Calculated properties

compound	space group	system	method	remark	calculated band gap by G0W0 [eV]
MgGa2SnN4	Pmn2_1, no. 31	against: water	G0W0@r²SCAN	-	2.87
In2HfI6	R-3, no. 148	-	G0W0@r²SCAN	-	3.15
NaHoHf2O6	Imm2, no. 44	-	G0W0@r²SCAN	4f levels left out	6.71
Mg2HgS3	Fdd2, no. 43	-	G0W0@r²SCAN	-	3.30
β-Zn2V2O7	C2/m, no. 12	-	G0W0@r²SCAN	-	3.77
K3SbS3	P2_13, no. 198	-	G0W0@r²SCAN	-	4.52
AlTaO4	P2/c, no. 13	-	G0W0@r²SCAN	-	5.99
Na2UTe2O10	C2/m, no. 12	-	G0W0@r²SCAN	-	4.57